Computed values

In-Ga-Zn oxide (amorphous, 3:1:1 metal atomic ratio), In atom (bonded to 5 O; to 6 O without the defect; 2.58 Å from the defect) at interstitial H (charge -1; as a hydroxyl; nearest metals Zn at 2.4 Å, In at 2.6 Å, Ga at 2.6 Å, In at 2.7 Å and In at 2.9 Å) / HSE06 on r2SCAN geometries (remark: such values missed their lab check, which had only other elements; a learned potential made the glass; metals trap two of the electrons, and in HSE06 such forms are almost never as stable as charge +1; includes a lasting rearrangement of the glass) / quadrupole coupling C_Q of ¹¹⁵In 195 MHz
CH4/H-diamond(111) adsorption system (one H per top C atom), undissociated, 1.14 molecules/nm² / r2SCAN+rVV10 / deformation energy of the surface 0.00 eV / deformation energy of the adsorbate 0.00 eV / interaction energy of the deformed adsorbate and surface -0.12 eV / nonlocal dispersion term of the adsorption energy -0.09 eV / zero-point energy change on adsorption 0.02 eV / highest harmonic wavenumber of the adsorbate 3145 cm-1
reaction Cu(hfac)(vtms)* → Cu(hfac)* + vtms* on Al-terminated θ-CuAl2(001) precovered with 21.9 Cu per nm², 1.83 nm² cell, hfac: hexafluoroacetylacetonate, vtms: vinyltrimethylsilane, SiC5H12 / harmonic transition-state theory on optB88-vdW//rev-vdW-DF2 (remark: the same calculation in rev-vdW-DF2 missed its lab check on clean surfaces' barriers; the surface itself rearranges; the layer rearranges into a lower form than its reference; it may split as it lands; counts from the reactant's rearranged layer; the layer is metastable; may be too fast, as any rise to the separated fragments isn't counted) / log10 of the forward rate constant in s⁻¹ (200 °C) 10.5 / log10 of the forward rate constant in s⁻¹ (300 °C) 10.8 / log10 of the forward rate constant in s⁻¹ (400 °C) 11.1
In2O3 (amorphous), O atom (bonded to 3 In at 2.06 to 2.35 Å), quenched sample no. 5, free of defects / r2SCAN (remark: such values missed their lab check; a learned potential made the glass) / quadrupole coupling C_Q of ¹⁷O 4.82 MHz / field-gradient asymmetry η 0.32